Calculated properties

ScAgAs2 in P4/nmm, (100) surface, 9.6 Å film by DFT (r2SCAN) → surface energy per unit area 1.09 J/m^2